First-principles data

GGA-PBE gives W3Ru (P2/m) an average Ru-site bond length (8 nearest neighbors) of 2.736 Å.